Calculated properties

| Compound | Symmetry | System | Method | Remark | Result |
|---|---|---|---|---|---|
| wurtzite ZnO | P63mc | Na on Zn's site, charge -1, atom: Zn with 4 O at 1.91 to 1.99 Å, 3.2 Å from the defect | r2SCAN | - | ground-state Bader charge of Zn 1.27 e; Δq_Bader(Zn) relative to the pristine bulk 0.00 e |
| amorphous InGaZnO4 surface at a coverage of 6.9 OH per nm² | - | surface Zn atom (bonded to 4 O, and to O of the adsorbate; 2.5 Å below the adsorbate-free surface's top heavy atom) beside reacted CO2 (turned into CHO3 (with OH from the slab, on In and Zn)), 0.86 nm⁻² coverage | r2SCAN on r2SCAN+rVV10 geometries | one small patch, and a learned potential made the glass; the surface is metastable, as it has a lower form; other products may be lower | Bader charge on Zn in the ground state 1.34 e; Bader charge on core-ionised Zn, counting the hole's positive charge 1.94 e |